We ran r2SCAN meta-GGA on an O atom (bonded to 2 In and 2 Zn at 1.99 to 2.40 Å) in amorphous InGaZnO4 of low density (4.75 g/cm³) (defect-free, quenched sample 5) (remark: such values missed their lab check; a learned potential made the glass) and found that its C_Q(¹⁷O) is 2.85 MHz and its EFG asymmetry parameter η is 0.55.